r²SCAN+U run on Ca₄MgFe₈O₁₇ in C2, no. 5 finished: rigidity modulus = 66 GPa, Young's modulus = 174 GPa
DFT (r2SCAN) run on MnGa₄ in Im3̄m, no. 229 finished: rigidity modulus = 68 GPa, Young's modulus = 162 GPa
DFT (r2SCAN) run on BaFe2Al9 in P6/mmm finished: rigidity modulus = 49 GPa, Young's modulus = 123 GPa
r²SCAN+U run on ZnGaMoO₄ in R3m, no. 160 finished: rigidity modulus = 59 GPa, Young's modulus = 159 GPa
DFT (PBEsol) run on Ti₂Co₃CuGa₂ in P4₂/mcm, no. 132 finished: rigidity modulus = 79 GPa, Young's modulus = 207 GPa
DFT (r2SCAN) run on sodium ferrite in P31c, no. 159 finished: rigidity modulus = 22 GPa, Young's modulus = 55 GPa
DFT (r2SCAN) run on Ru₃IrO₈ in Immm, no. 71 finished: rigidity modulus = 107.7 GPa, Young's modulus = 285 GPa
r²SCAN+U run on Fe3In2GaO9 in P63/mcm finished: rigidity modulus = 76 GPa, Young's modulus = 201 GPa
r²SCAN+rVV10 run on AgMo₆Te₆ in C2/m, no. 12 finished: rigidity modulus = 18 GPa, Young's modulus = 46 GPa
r²SCAN+U run on FeInGaAlO₆ in P3m1, no. 156 finished: rigidity modulus = 81 GPa, Young's modulus = 216 GPa
DFT (r2SCAN) run on SrLaNi₈B₂ in P6/mmm, no. 191 finished: rigidity modulus = 72 GPa, Young's modulus = 186 GPa
DFT (r2SCAN) run on Hf₆CrMn₃Ga₂N₂ in Imma, no. 74 finished: rigidity modulus = 107 GPa, Young's modulus = 258 GPa
r²SCAN+rVV10 run on LaNiPdCu in Pmma, no. 51 finished: rigidity modulus = 31.7 GPa, Young's modulus = 86.6 GPa
DFT (r2SCAN) run on molybdenum monoboride in I4₁/amd, no. 141 finished: rigidity modulus = 216.9 GPa, Young's modulus = 533 GPa; vs experiment: Young's modulus 345 GPa (α, 298 K)
DFT (r2SCAN) run on MgZn2-type ScFe₂ finished: rigidity modulus = 54 GPa, Young's modulus = 139 GPa
DFT (r2SCAN) run on MnO2 in Pbcn finished: rigidity modulus = 149 GPa, Young's modulus = 369 GPa
r²SCAN+U run on CsSrFe₃O₆ in P2₁, no. 4 finished: rigidity modulus = 18 GPa, Young's modulus = 48 GPa
DFT (r2SCAN) run on CrRu₃ in P6₃/mmc, no. 194 finished: rigidity modulus = 147 GPa, Young's modulus = 366 GPa
r²SCAN+rVV10 run on zincblende magnesium selenide finished: rigidity modulus = 17 GPa, Young's modulus = 46 GPa
DFT (r2SCAN) run on Pd₂MnGa in I4/mmm, no. 139 finished: rigidity modulus = 38 GPa, Young's modulus = 106 GPa
DFT (r2SCAN) run on CsCd₄Fe₅S₁₂ in P1, no. 1 finished: rigidity modulus = 15 GPa, Young's modulus = 40 GPa
DFT (r2SCAN) run on Fe2GeO5 in I41/amd finished: rigidity modulus = 65 GPa, Young's modulus = 173 GPa
DFT (r2SCAN) run on Ti₆Mn₂₃ in Fm3̄m, no. 225 finished: rigidity modulus = 70 GPa, Young's modulus = 161 GPa
DFT (r2SCAN) run on PbPtSe in P2₁3, no. 198 finished: rigidity modulus = 48 GPa, Young's modulus = 125 GPa